Calculated properties

crystal  system  functional  QTAIM atomic charge of B in the ground state [e]
α-quartz silicon(IV) oxide  (B_Si + Mg_Si) complex, charge -1, atom: B with 3 O at 1.36 to 1.38 Å, part of the defect  r²SCAN  2.39